Calculated properties

compound & symmetry & method & remark & hole effective mass (harmonic mean over directions) [m_e] \\
\hline
KLaZr2O6 & P4/mmm & PBE & doubtful & 1.661 \\
Ta₂LuScO₈ & P2 & PBE & doubtful & 2.232 \\